First-principles data

We ran DFT (r2SCAN) on tetragonal AlGaS5 (space group I-4, #82) and found that its formation energy is -0.59 eV per atom.
We ran mBEEF on trigonal HfS5SeTi2 (space group P3m1, #156) (remark: doubtful: it includes the strain energy of another functional's geometry) and found that its formation energy is -1.45 eV per atom.
We ran DFT (r2SCAN) on tetragonal Cu2PdPt5 (space group I4/mmm, #139) and found that its formation energy is -0.09 eV per atom.
We ran DFT (r2SCAN) on monoclinic Ca5S6Sr (space group C2/m, #12) and found that its formation energy is -2.47 eV per atom.
When Ba2Rh2Zn (space group R-3m) is calculated with DFT-PBEsol, the formation energy is -0.26 eV per atom.
When tetragonal HfRuY4 (space group P4/mmm, #123) is calculated with DFT-PBEsol, the formation energy is -0.07 eV per atom.
We ran PET-OMAD-S (machine-learned potential) on monoclinic ordered InSe0.5S0.5 (space group P2/m, #10) (remark: doubtful: it relaxed to a cell whose proportions differ from the given one's by over 8%) and found that its formation energy is -0.50 eV per atom.
We ran DFT (LDA) on tetragonal AgInSc2 (space group P4/mmm, #123) (remark: doubtful: it includes the strain energy of another functional's geometry) and found that its formation energy is -0.41 eV per atom.